Simulation summary

Crystal  Case  Theory  Result
β-Si3N4(0001) terminated with 6.0 NH2 and 6.0 NH groups per nm²  reaction N-H* + SiH3(NSi2H6) → N-SiH3* + disilazane (first ligand exchange), lateral cell area of 1.50 nm²  r2SCAN+rVV10  transition-state interatomic distance of the H–N bond made in the reaction 1.74 angstrom; transition-state interatomic distance of the Si–N bond made in the reaction 1.82 angstrom; R(N-H) in the transition-state geometry, bond broken 1.07 angstrom; R(Si-N) in the transition-state geometry, bond broken 2.52 angstrom; lower bound on the imaginary vibrational wavenumber of the transition state 149 cm⁻¹
α-cristobalite SiO2(101) with 4.9 Q3 silanols (single Si-OH) per nm²  reaction O-Mo(NtBu)2(NMe2)* + H → O-Mo(NtBu)2* + HNMe2 (ligand's removal by a hydrogen atom; following O-H* + Mo(NtBu)2(NMe2)2 → O-Mo(NtBu)2(NMe2)* + HNMe2; the grafted Mo is bonded to one O of the surface), lateral cell area of 1.63 nm²  r2SCAN+rVV10  transition-state interatomic distance of the H–N bond made in the reaction 1.46 angstrom; R(Mo-N) in the transition-state geometry, bond broken 2.16 angstrom; lower bound on the imaginary vibrational wavenumber of the transition state 1244 cm⁻¹
clean (100)-oriented TiN surface  reaction toluidine → C7H8N* + H* (by C-H scission, with the H going to the surface's N; toluidine = p-toluidine), slab cell with a surface area of 1.16 nm²  r2SCAN+rVV10  dTS(H–N) of the bond formed in the reaction 1.25 angstrom; C–H separation at the saddle point for the bond that breaks 1.55 angstrom; lower bound on the magnitude of the imaginary vibrational frequency at the transition state 1232 cm⁻¹